cubic aluminium phosphide, N interstitial
functional: DD-RSH-CAM
remark: a lower state may be missing; this method missed its lab check on levels
E_ZPL (hole capture, initial charge -1): 1.75 eV
dFC (hole capture, initial charge state -1): 0.62 eV
average phonon energy for hole capture in charge state -1: 55 meV
lower limit of the Huang-Rhys parameter for hole capture at q = -1: 11.2
classical activation barrier to radiationless hole capture at a centre of charge -1: 0.52 eV
vertical emission energy for radiative hole capture by the -1 state: 1.13 eV

rhombohedral lanthanum aluminum oxide (space group #167), substitutional As on the Al site
functional: r2SCAN
nearest-neighbour As–O distance, charge state +2: 1.83 Å
displacement of As from the lattice site in charge state +2: 0.00 Å
nearest-neighbour As–O distance, charge state 0: 2.05 Å
displacement of As from the lattice site in charge state 0: 0.00 Å

Rh3Ga5 (space group #2), r2SCAN-relaxed structure, a < b < c
functional: LAK + Boltzmann transport with a constant mean free path
remark: the same calculation in r2SCAN missed its lab check; a component's sign depends on the scattering that is assumed
directional mean of the ordinary Hall coefficient for ωcτ ≪ 1 at 295 K (RH < 0 for electrons): -1.12 ×10⁻¹⁰ m³/C

atomic H adsorbed on Al-terminated θ-CuAl2(001) precovered with 10.9 F per nm², 1.46 nm² cell
functional: r²SCAN+rVV10//rev-vdW-DF2
remark: the same calculation in rev-vdW-DF2 missed its lab check on clean surfaces; the surface itself rearranges; the layer has a lower arrangement that the search missed; the search may have missed a lower arrangement of the layer; may include a further rebuilding of the surface
ΔEf (vs. H2(g)): -0.46 eV
shift in adsorption energy vs. the clean surface (positive if weaker): -0.39 eV

Mg at the coincidence interface of Cu(111) with Al-terminated α-Al2O3(0001), most stable interstitial site, one solute atom per 0.72 nm², matched at 13:4 surface cells, rotated by 13.9°, Al2O3 strained by -4.2% and -4.2%
functional: r2SCAN
remark: not checked against measurements; an idealized interface, with no sites tried inside the Al2O3; the cell's two interfaces act on each other across the thin layer
energy of the segregated solute minus that of the solute on a substitutional site in bulk Cu: -1.08 eV

GeH(GeH3)(SiH3)-GeH3 in an aqueous medium, reactant, before attack at the bond written as a dash
functional: B3LYP-D4/C-PCM
Ge-Ge bond distance (bond to the leaving group): 2.439 Å

amorphous Al2O3 with 7.2 OH per nm², surface O atom (bonded to 2 H and Al; donating an H bond to O; level with the adsorbate-free surface's top heavy atom) beside reacted CF3COOH (split into C2F3O2 (on Al) and H (on O)), coverage 0.90 per nm²
functional: HSE06 ΔSCF on r²SCAN+rVV10 geometries
remark: its lab check passed, but had no case like this; one small patch, and a learned potential made the glass; the surface is metastable, as it has a lower form; other products may be lower
O 1s core-electron binding energy (CEBE) from the adsorbate-free substrate's vacuum level on a scale anchored to one measured line: 540.08 eV
XPS chemical shift of O 1s from the substrate component: 4.09 eV

gas-phase dissociation Ta(NtBu)H⁻ → TaH + NtBu⁻
functional: ωB97M-V//ωB97X-D3(BJ)
remark: not checked against measurements; a ground state's spin is unsure
0 K dissociation energy: 6.51 eV